compound & theory & remark & result \\
\hline
isolated Pd_ad on H:Ge(100)-(2×1) (one Ge–H bond per dimer atom) & r2SCAN+rVV10 & - & adatom–H bond length (shortest) at the lowest-barrier diffusion transition state 2.06 Å; adatom z coordinate at the saddle point of the easiest hop, with the clean surface's topmost atom at z = 0 -1.29 Å; Bader charge in the transition state (TS) of the easiest hop -0.06 e; size of the adatom's Hirshfeld spin moment at the activated state of the easiest hop 0.00 μB \\
single Re adatom on diamond(111):H with every top C atom bearing one H & r2SCAN+rVV10 & the adatom is metastable, as it's lower once it enters or rearranges the surface; it has partly or wholly broken a bond of the surface & shortest distance to an H atom at the most stable adsorption site 1.65 Å; adatom height at the lowest-energy site, relative to the outermost atom of the clean surface 0.97 Å; Bader charge in the most favourable adsorption site 0.57 e; abs(μ_spin) on the adatom (Hirshfeld, lowest site) 2.81 μB \\